Simulation summary

## tetragonal Rb2CdSnTe4 (I-42m)
full matrix elements in PBEsol, on HSE06's bands results
full-matrix-element electron mobility: 81 cm²/Vs

## orthorhombic CsNiFeF6 (Imma)
r2SCAN+U results
bulk modulus K: 60 GPa

## rhombohedral Ti2TaMo2 (R-3m)
G0W0@r2SCAN results
τ_e at 2 eV (G₀W₀): 6.2 fs
hot-electron inelastic mean free path at 2 eV calculated with G0W0: 2.6 nm
hot-electron inelastic mean free path at 5 eV calculated with G0W0: 0.5 nm
τ_h at 2 eV (G₀W₀): 3.6 fs
hole IMFP at 2 eV (G0W0): 0.9 nm

## orthorhombic KEr4Ge4 (Pnma)
r2SCAN, harmonic results
r2SCAN wavenumber of the highest optical mode at Γ excluding the non-analytical term: 257 cm⁻¹
phonon ω_min (r2SCAN, negative if imaginary, else 0): -35 cm⁻¹
min ω_opt(Γ) (r2SCAN, < 0 if imaginary): 22 cm⁻¹
maximum phonon frequency (r2SCAN): 263 cm⁻¹
lowest cell-doubling phonon frequency (r2SCAN, negative if imaginary): -35 cm⁻¹

## orthorhombic Ti3Mo3B4(010) (Amm2)
r²SCAN results
E_vac − E_F: 3.8 eV

## triclinic NbSe2Cl2 (P-1)
Boltzmann equation in r2SCAN+rVV10 results
relative coherence contribution to the lattice thermal conductivity at 300 K (BTE, r2SCAN): 1.92 %
ratio of κ_L in the most conductive direction to that in the least conductive at 300 K (Boltzmann transport, r²SCAN): 7.30
lattice thermal conductivity along the least conductive direction at 300 K (BTE, r2SCAN): 1.06 W/m-K
mean relative spectral width of the phonon modes at 300 K from Boltzmann transport theory at the r²SCAN level: 1.42 %
direction-averaged lattice contribution to the thermal conductivity at 300 K from Boltzmann transport theory at the r2SCAN level: 4.61 W/m-K

## tetragonal AgCuAl2S4(103) (I-42m)
r2SCAN+rVV10 results
surface energy σ: 0.7 J/m²

## tetragonal MnCo2Al4(001) (P4/mmm)
r²SCAN results
surface energy σ: 2.2 J/m²

## orthorhombic CaTaB4 (Pbam)
r²SCAN results
computed electronic band gap: 0.0 eV

## SiTeS (P21/c)
vdW-DF-cx results
density ρ: 3.68 g/cm^3
decomposition energy (negative if stable): 38 meV per atom

## Gd3MgO (Pm-3m)
r²SCAN results
computed electronic band gap: 0.0 eV

## GeSi2Se6 (C2/c)
r2SCAN's bands fitted to HSE06's (with spin-orbit coupling) results
SOC-included HSE06 gap of the input bands: 2.08 eV

## CsNaO2 (P63/mmc)
r2SCANh results
static dielectric constant ε_0: 9

## monoclinic Mg2BN2Br (C2/c)
Boltzmann equation in r2SCAN results
relative coherence contribution to the lattice thermal conductivity at 300 K (BTE, r2SCAN): 6.41 %
ratio of κ_L in the most conductive direction to that in the least conductive at 300 K (Boltzmann transport, r²SCAN): 1.18
lattice thermal conductivity along the least conductive direction at 300 K (BTE, r2SCAN): 4.05 W/m-K
mean relative spectral width of the phonon modes at 300 K from Boltzmann transport theory at the r²SCAN level: 1.95 %
direction-averaged lattice contribution to the thermal conductivity at 300 K from Boltzmann transport theory at the r2SCAN level: 4.41 W/m-K
r2SCAN orientationally averaged lattice thermal conductivity κ_lat for 20 nm grains at 300 K: 2.66 W/m-K

## SrLu2O4 (Pnma)
r²SCAN results
density ρ: 8.56 g/cm^3
decomposition energy (negative if stable): -26 meV per atom
cohesive energy per atom: 6.75 eV per atom

## monoclinic MgNiP4O12 (C2/c)
Boltzmann equation in r2SCAN+U results
coherence fraction κ_C/κ_L at 300 K (r2SCAN+U, BTE): 17.85 %
average phonon linewidth-to-frequency ratio at 300 K from the Boltzmann transport equation with r2SCAN+U: 2.36 %

## cubic HoCu2In (Fm-3m)
linear response in r2SCAN results
total EPC strength: 0.33

## orthorhombic CdTeO4(100) (Pbcn)
r²SCAN results
surface energy σ: 0.8 J/m²

## hexagonal Ba3(BO3)As (P6_3/mmc)
Boltzmann equation in r2SCAN+rVV10 results
wave-like tunneling fraction of the lattice thermal conductivity at 300 K from r2SCAN with van der Waals corrections: 6.83 %
ratio of κ_L in the most conductive direction to that in the least conductive at 300 K (Boltzmann transport, r²SCAN): 1.37
lattice thermal conductivity along the least conductive direction at 300 K (BTE, r2SCAN): 1.53 W/m-K
mean phonon Γ/ω (r2SCAN+vdW, 300 K): 3.1 %
direction-averaged lattice contribution to the thermal conductivity at 300 K from Boltzmann transport theory at the r2SCAN level: 1.91 W/m-K

## LuCoO3 perovskite
r²SCAN results
bulk modulus K: 231 GPa

## tetragonal Al2GeTe (I-42d)
strained cells' levels (r2SCAN, without spin-orbit coupling) results
CBM deformation potential E_def: 1.9 eV

## orthorhombic CaAgPO4 (Cmcm)
HSE06 results
phonon thermal conductivity along a at 300 K from the BTE with HSE06 force constants: 2.18 W/m-K
κ_L along b at 300 K (BTE, HSE06): 1.88 W/m-K
lattice thermal cond. κ_latt ∥ c (T = 300 K, HSE06, Boltzmann eq.): 3.03 W/m-K
cutoff MFP giving half of the total lattice thermal conductivity at 300 K by the BTE with the HSE06 hybrid functional: 4.2 nm
mean lattice contribution to the thermal conductivity at 300 K with all elements monoisotopic (Boltzmann equation, HSE06): 2.37 W/m-K
four-phonon scattering fraction for heat-carrying phonons at 300 K (BTE, HSE06): 18.5 %

## chalcopyrite ZnSiAs2
HSEsol results
ε_∞: 10.31
min ω_opt(Γ): 79 cm⁻¹
wavenumber of the highest vibrational mode at the Brillouin zone center with TO–LO splitting: 425 cm⁻¹
measured: electronic permittivity 10.308 (in the basal plane)

## Ti4GaC3 (P63/mmc)
r²SCAN results
phonon-limited resistivity at 300 K along the most conductive direction (r2SCAN, with any spin-orbit correction): 13.97 μΩ·cm